Computed values

| Crystal | Space group | Functional | 400–700 nm absorption cross section per volume of a sphere in water in the small-particle limit [μm²/μm³] | 700–1350 nm absorption cross section per volume of a sphere in water in the small-particle limit [μm²/μm³] |
|---|---|---|---|---|
| La6Si2ON | Fm-3m | DFT (r2SCAN) | 19 | 9.0 |
| ScTa2Ru2 | Cmcm | DFT (r2SCAN) | 8.4 | 3.7 |
| Ag2NiO3 | P-3m1 | r²SCAN+U | 43 | 8.0 |
| HT-YbPdSb | - | DFT (r2SCAN) | 14 | 10 |